DFT results

orthorhombic RuB2, (100) slab, 7.1 Å film by GGA-PBEsol → specific surface energy 2.95 J m-2
BaPdTe (space group I41md), (110) surface, 11.4 Å film by r2SCAN meta-GGA → specific surface energy 0.54 J m-2